DFT results

crystal & symmetry & functional & E$_{form}$ [eV/atom] \\
\hline
hexagonal AlBaSi & #187 & DFT (PBE) & -0.39 \\